GAM gives orthorhombic V3CrRh20 (#42) (remark: doubtful: it includes the strain energy of another functional's geometry) an alloy formation enthalpy from the P-62m parent compounds CrRh5 and VRh5 of -1.258 meV/atom.